SevenNet-l3i5 (machine-learned potential) run on Pb₃SnTi₂O₉ (space group #99) finished: K0 = 65 GPa
AM05 run on W₂Mn₃Si (space group #194), -2.4% uniaxial strain parallel to [0001] finished: near-Fermi-level density of states (DOS, window half-width ≈ 0.4 eV) = 1.111 states/eV per atom, spin polarization around the Fermi energy = 25.06 %, maximum spin magnetic moment on a single atom = 1.115 μB
PBEsol run on Hf₂Zr₂NbN₅ (space group #8) finished: avg. NN distance at the Zr site (6 neighbors) = 2.259 Å
PBE run on Sr₂RhO₄ (space group #139), under 9 GPa finished: volume = 13.2 Å³ per atom